Calculated properties

With HSE, we obtain for La2AgCu4Ge3 in No. 115 a D(E) averaged from about 0.4 eV below to about 0.4 eV above EF of 0.326 states/eV per atom.

Calculations on Hf substituting for Au in Au3Cu in Pm-3m (1 in 24) with r²SCAN yield a D(E) averaged from about 0.4 eV below to about 0.4 eV above EF of 0.333 states/eV per atom.

Calculations on a 2D sheet of ScTaO4 in No. 10 (2 monolayers) with HSE06+D3(BJ) yield an electron affinity (EA) of 3.95 eV.

Calculations on a (11-20)-oriented CoAg2Al2 surface in No. 160 (thickness t = 7.0 Å) with r²SCAN yield a surface energy γ of 1.08 J m-2.